Simulation summary

crystal & system & theory & mean BEC of N perpendicular to c [e] & Z*$_{33}$(N), mean, with axis 3 along c [e] \\
\hline
wurtzite-structure AlN containing 25 at.% strontium and 25 at.% germanium relative to total cations & stress-free, Al$_{24}$Sr$_{12}$Ge$_{12}$N$_{48}$ SQS supercell, one configuration & r2SCAN+rVV10 & -2.68 & -2.74 \\